Simulation summary

1. BaSrZrTiO6 (P42/m): HSE calculated energy band gap 4.00 eV
2. CuPt-ordered GaInSb₂: B3LYP calculated energy band gap 0.00 eV; vs experiment: Ga0.5In0.5Sb (alloy, F-43m): band gap 0.34 eV
3. tetragonal MgSe₃Ti (P4mm): GW (G0W0 from PBE) calculated energy band gap 1.85 eV
4. 2H-S₂Sn, (0001) biaxial strain, ε = -0.8%: B3LYP calculated energy band gap 2.51 eV; vs experiment: S2Sn (P-3m1): band gap 2.22 eV (single crystal, n-type, grown by chlorine vapor transport)
5. Ge2Si (C2/m), +1% biaxial strain in the (010) plane, other dimensions held: HSE06@PBE calculated energy band gap 0.84 eV
6. tetragonal O₆RuSnSr₂ (I4/m): GGA-PBE calculated energy band gap 0.00 eV
7. Cl₁₈Hg₃Pb₂Si, 2D sheet: HSE06@PBE calculated energy band gap 2.51 eV
8. hexagonal BN: HSEsol calculated energy band gap 4.77 eV; vs experiment: band gap 6.0 eV (hexagonal (α-BN), approximate)
9. rhombohedral Ge₂Si₃ (R3m): B3LYP calculated energy band gap 1.63 eV
10. K2TaNbO6 (P4/mmm): PBEsol0 calculated energy band gap 3.58 eV; vs experiment: KTa0.5Nb0.5O3 (alloy): band gap 3.6 eV
11. trigonal GeSb₄Te₇: HSE06@PBE (remark: doubtful: the step to a band edge, which was taken from another method's bands, may not hold here) calculated energy band gap 0.26 eV; vs experiment: GeSb4Te7 (amorphous): optical gap 0.5 eV (film, optical transmission)
12. stannite-type Cu₂GeTe₄Zn, (001) biaxial strain, ε = +1.6%: optB88-vdW calculated energy band gap 0.00 eV
13. rhombohedral AuBr₂Na (R3̄m): r²SCAN calculated energy band gap 1.31 eV
14. orthorhombic GeN₄Si₂ (Imma), (001) biaxial strain, ε = +0.8%: HSE06@PBE calculated energy band gap 3.00 eV
15. cubic CdLi₂Pd (Fm3̄m), fixed Li₂PdAg cell: PBEsol+SOC calculated energy band gap 0.00 eV
16. cubic Li₄NaRb₃S₄ (P4̄3m): GGA-PBE calculated energy band gap 2.28 eV
17. tetragonal GeO₂: GGA-PBE calculated energy band gap 1.59 eV; vs experiment: band gap 4.68 eV (rutile)
18. monoclinic N₅Ti₃Zr₂ (C2/m), (001) biaxial strain, ε = +1.5%: LDA calculated energy band gap 0.00 eV
19. hexagonal STeW (P6̄m2): r²SCAN+rVV10 (remark: doubtful: the gap is so narrow that the bands may be crossed or inverted) calculated energy band gap 0.09 eV
20. tetragonal HLiO (P4/nmm), +1.5% axial strain along [100] at fixed cross-section: GLLB-SC calculated energy band gap 8.24 eV
21. monoclinic AlN₄ScY₂ (P2/m), 2 GPa: GGA-PBEsol (remark: doubtful: the gap is so narrow that the bands may be crossed or inverted) calculated energy band gap 0.12 eV
22. Li6O2ClBr (P4/mmm), -1% biaxial strain in the (001) plane: HSE06@PBE calculated energy band gap 6.13 eV
23. orthorhombic Ru₂Si (Pnma), fixed Co₂Si cell: GGA-PBE calculated energy band gap 0.00 eV
24. orthorhombic Mo₃S₈W (Imm2), (010) biaxial strain, ε = +1.5%: GFN1-xTB (tight binding) calculated energy band gap 1.21 eV